Computed values

HSE06 run on Ca3Zn4 (Immm), (010) surface, 6.6 Å film finished: electron work function = 3.1 eV
r2SCAN run on Ti3VC2N2 (Cm), (010) surface, 5.9 Å film finished: electron work function = 3.7 eV
WC run on Ni2HfGe2 (P4/nmm), (100) surface, 5.6 Å film finished: electron work function = 4.2 eV
MS1 run on scandium titanium nitride ScTi2N2 (Immm), (010) facet, 8.2 Å thick film finished: electron work function = 2.9 eV
HSE06 run on Ta-Nb-W compound TaNb2W8 (C2/m), (001) facet, 6.9 Å thick film finished: electron work function = 3.8 eV
HSE06 run on dititanium carbide (Ti2C), (100)-cut slab, around 10 angstroms thick, outermost titanium swapped out for chromium finished: electron work function = 3.9 eV
vdW-DF3-opt2 run on scandium rhodium selenide Sc7Rh2Se2 (Imm2), (010) facet, 14.0 Å thick film finished: electron work function = 4.0 eV
HSE06 run on copper disulfide (CuS2) (R-3m), (10-10) facet, 8.4 Å thick film (remark: doubtful: the cells may differ in a second way, such as a distortion that only some of them made, so their differences needn't come from the stated change) finished: electron work function = 5.7 eV
HSE06 run on ordered Hf0.6Zr0.4S1.8Te0.2, Sb_S (site 3 of 9) in a sheet, 1 of 18 replaced (remark: doubtful) finished: electron work function = 5.7 eV
HSE12 run on Zn-In compound Zn3In (Cmcm), (110) facet, 9.7 Å thick film (remark: doubtful) finished: electron work function = 3.9 eV
r2SCAN+D3(BJ)-ATM run on Ti-Cu compound TiCu2 (Cmcm), (100) facet, 7.9 Å thick film finished: electron work function = 4.8 eV
MS0 run on MoRh (P4/mmm), (110) surface, 5.8 Å film finished: electron work function = 4.5 eV
HSE06 run on V8Ru (I4/mmm), (101) surface, 5.6 Å film finished: electron work function = 3.8 eV
vdW-DF3-opt1 run on Ba-Pd-Cu-Zn compound Ba4PdCuZn2 (P-6m2), (11-20) facet, 11.2 Å thick film finished: electron work function = 2.8 eV
LDA+SOC run on Fe-Co compound Fe2Co (I4/mmm), (110) facet, 4.0 Å thick film finished: electron work function = 5.1 eV
HSE12s run on Pd-Ni-Au compound Pd2NiAu (R-3m), (11-20) facet, 8.3 Å thick film finished: electron work function = 4.6 eV
HSE06 run on CaMgGa3 (I-4m2), (100) surface, 8.5 Å film finished: electron work function = 3.7 eV
LDA run on Sc3Zn2Ga (P-3m1), (11-20) surface, 9.3 Å film finished: electron work function = 4.0 eV
BEEF-vdW run on Hf3Rh2PdAl3 (P-62m), (10-10) surface, 18.5 Å film finished: electron work function = 4.3 eV
HSE06 run on Ca-Mg-Zn compound CaMg6Zn6 (P6/mmm), (10-11) facet, 8.4 Å thick film finished: electron work function = 3.8 eV
MS1 run on Mg2RhAu (Fm-3m), (110) surface, 8.9 Å film finished: electron work function = 4.2 eV
HISS run on WNi2 (Immm), (110) surface, 4.2 Å film finished: electron work function = 4.9 eV
r2SCAN run on Sr-La-Pt compound SrLa4Pt4 (I4/m), (100) facet, 4.8 Å thick film finished: electron work function = 3.0 eV
LDA run on hafnium indium selenide HfInSe2 (R3m), (11-20) facet, 7.2 Å thick film finished: electron work function = 4.3 eV
r2SCAN+rVV10 run on Co3Pt4Cu (P4/mmm), (110) surface, 5.7 Å film finished: electron work function = 5.2 eV
SG4 run on ZrSeTe (Cm), 2D form, layer count 2 finished: electron work function = 4.9 eV
LDA run on hafnium selenide Hf4Se, (100)-cut slab, around 8 angstroms thick, outermost hafnium swapped out for tin finished: electron work function = 4.7 eV
vdW-DF2 run on Pd-Ag compound PdAg5 (Cmmm), (100) facet, 6.1 Å thick film finished: electron work function = 4.9 eV
r2SCAN run on Hf-Ni-Zn-Ga compound Hf2Ni4ZnGa, (10-10)-cut slab, around 10 angstroms thick, outermost nickel swapped out for cobalt (remark: doubtful) finished: electron work function = 3.7 eV
r2SCAN run on Pd-Ni compound PdNi2 (P-3m1), (0001) facet, 12.4 Å thick film finished: electron work function = 4.8 eV
PBEsol run on titanium gallium carbide Ti3GaC (P4/mbm), (101) facet, 11.8 Å thick film finished: electron work function = 3.5 eV
PBEsol run on uranium manganese phosphide UMn4P2 (P42/mnm), (001) facet, 7.1 Å thick film finished: electron work function = 3.9 eV